Computed values

Calculations on the (11-22) surface of Zr5InBi3 [P63/mcm] with r²SCAN yield a surface energy per unit area of 1.09 J m-2.
Calculations on the (331) surface of YMgCu4 [F-43m] with r²SCAN yield a surface energy per unit area of 1.50 J m-2.